Calculations on dissociation of adsorbed CH₃C(CH₃)NCHC into CH₃C(CH₂)NCHC* and H* on Si-terminated NiSi₂(111) with rev-vdW-DF2 (remark: not checked against measurements) yield a surface reaction energy ΔE, each adsorbate in its own cell of 0.01 eV.

Calculations on Si–O bond cleavage in Si(NHSiH₃)₂(OH)-OSiH₃ (silicon oxynitride cluster model) by H2O in aqueous solution (3 further explicit waters, in pure water, associative path) with LC-ωPBE-D3(BJ)/SMD//B3LYP-D4 (remark: this method missed its lab check; in ωB97M-V/SMD it lies below a neighboring minimum, so is no barrier from that side) yield a Gibbs free energy of the first transition state (Si-O bond formation and 2 H transfers) relative to the separated reactants at 25 °C of 80.9 kJ/mol and a relative Gibbs energy of TS2 (Si-O cleavage and H transfer, 25 °C, separated reactants = 0) of 81.8 kJ/mol.

Calculations on the reaction [C6H6N]* + HfCl4 → Cl* + [C6H6N]HfCl3 at a full inhibitor layer of aniline (bound by aniline + OH* → C6H6N* + H2O; 3.9 per nm²), less one molecule per cell, on amorphous Ta₂O₅ with 4.7 OH/nm² (1.27 nm² cell) with rev-vdW-DF2//r2SCAN+rVV10 (remark: not checked against measurements; one patch of a glass that a learned potential made; the slab has a lower form) yield a ΔE_rxn (separated reactants → separated products) of 0.67 eV.

With rev-vdW-DF2, we obtain for the reaction N2H4* → NH2NH* + H* on Mo(110) precovered with 1.7 (Cp) per nm² (1.75 nm² cell) (remark: this method missed its lab check on clean surfaces' barriers; the clean surface's cell may differ in width) a change in transition-state energy from the clean surface, with both energies relative to the gas of 0.18 eV.

Calculations on Zn and Ta co-doped wurtzite AlN (25% and 12.5% of cation sites, respectively) (stress-free, one quasi-random Al30Zn12Ta6N48 cell) with GGA-PBEsol yield a basal-plane static dielectric constant at fixed strain of 10.28 and a clamped static relative permittivity along the c axis of 13.17.

With optB88-vdW//r2SCAN+rVV10, we obtain for HfCl4 adsorbed on a full inhibitor layer of hexanethiol (bound by HexSH → C6H13S* + ½ H2; 6.1 per nm²) on clean (111) surface of copper (1.48 nm² cell) (remark: not checked against measurements) a molecular E_ads, negative for exothermic adsorption of -0.39 eV.

With r²SCAN, we obtain for F interstitial migration in gallium monoarsenide (path: the lowest for long-range travel, charge -1) (remark: this method missed its lab check) an activation energy for migration under hydrostatic strain, volume change -1.5% of 1.057 eV, an activation energy for migration under hydrostatic strain, volume change +1.5% of 1.044 eV, an Em at -2% biaxial (001) in-plane strain, most favourable orientation of 1.003 eV, an Em at +2% biaxial (001) in-plane strain, most favourable orientation of 0.943 eV, a lowest migration barrier over all orientations with uniaxial stress along [110] giving -1% strain of 1.027 eV and a lowest migration barrier over all orientations with uniaxial stress along [110] giving +1% strain of 0.987 eV.

With ωB97M-V//ωB97X-D3(BJ), we obtain for the gas-phase dissociative electron attachment e⁻ + AlMe2(OMe) → AlMe(OMe) + CH3⁻ (remark: not checked against measurements) a thermochemical threshold at 0 K of 3.57 eV.

With harmonic transition-state theory on RPBE//rev-vdW-DF2, we obtain for CHCNH₂* dissociation to CCNH₂* + H* at the (0001) surface of cobalt a log10 of the rate constant of the forward reaction in s⁻¹ at 200 °C of 3.9, a log10 of the rate constant of the forward reaction in s⁻¹ at 300 °C of 5.6, a log10 of the rate constant of the forward reaction in s⁻¹ at 400 °C of 6.9, a log10 of the reverse rate constant in s⁻¹ at 300 °C, per site at unit coverages of 7.6 and a log10 of the reactive sticking probability at 300 °C of 0.0.

With r2SCAN+rVV10//rev-vdW-DF2, we obtain for the reaction Al(CH3)2ClI* → Al(CH3)2I* + Cl* on Al-terminated Al3Ti(110) (remark: the same calculation in rev-vdW-DF2 missed its lab check; a lower path, on which other bonds change too, may exist) an activation barrier relative to the adsorbed reactant of 0.79 eV.

With r2SCAN+rVV10, we obtain for Te on As's site in zinc-blende InAs (F-43m) a tellurium Bader net charge at a total defect charge of +1 of -0.65 e.

With LAK on r2SCAN geometries, we obtain for an O atom (bonded to 1 In and 2 Ga; to 2 In and 1 Ga without the defect; 3.92 Å from the defect) at an O vacancy holding one H (charge -1; as H on metal; the missing O was bonded to 3 Ga; nearest metals Ga at 2.1 Å, Ga at 2.2 Å, Ga at 2.3 Å, Ga at 3.1 Å and Ga at 3.7 Å) in a-InGaO (In:Ga = 1:5) (remark: such values missed their lab check; a learned potential made the glass; metals trap two of the electrons, and in HSE06 such forms are almost never as stable as charge +1; includes a lasting rearrangement of the glass) a NQCC C_Q for ¹⁷O of 5.02 MHz.

Calculations on the gas-phase reaction Al(N(CH3)2)2(iPr-amd) → AlH(N(CH3)2)(iPr-amd) + CH3NCH2 (iPr-amd: N,N'-diisopropylacetamidinate) with r2SCAN+rVV10//PBE0-D3(BJ) (remark: the same calculation in ωB97M-V missed its lab check on main-group barriers) yield a transition-state enthalpy relative to reactants at 298 K, one step of 202.6 kJ/mol.

Calculations on perovskite DyAlO3 (stress-free, space group Pnma, pseudocubic axes a ≤ b ≤ c) with r2SCAN+rVV10 (remark: not checked against measurements) yield a mean octahedron–anion–octahedron bond angle of 152.6 deg and a maximum lattice angle deviation from 90° of 1.5 deg.

Calculations on gaseous GeMe3(OSiH3)⁺ (doublet, cation of: trimethyl(siloxy)germane) with ωB97X-D3(BJ) yield a net Hirshfeld charge on the Ge atom of 0.61 e, a min. Hirshfeld charge per Me ligand of 0.08 e, a most positive Hirshfeld partial charge among the CH3 ligands of 0.30 e, a Hirshfeld charge on the siloxo ligand of -0.07 e, an integrated spin density on the Ge atom (Hirshfeld partitioning) of 0.14 and a minimum Hirshfeld spin population on a single methyl ligand of 0.05.

With r²SCAN, we obtain for an O atom (neighbours Ga at 1.88 Å (which has 3 O), In at 2.12 Å (6 O), In at 2.17 Å (6 O); 3.1 Å from the defect) at an O vacancy (charge 0; the missing O was bonded to 1 In and 2 Ga; nearest metals Ga at 1.5 Å, Ga at 1.6 Å, In at 2.3 Å, In at 3.5 Å and Ga at 3.6 Å) in amorphous In-Ga oxide (In:Ga = 1:1) (remark: such values missed their lab check; a learned potential made the glass; includes a lasting rearrangement of the glass) a NQCC C_Q for ¹⁷O of 5.05 MHz and an EFG asymmetry parameter η of 0.73.